crystal, space group, functional, calculated lowest direct bandgap [eV]
Cr2H13Li5, "C2/m, #12", GGA-PBEsol, 0.54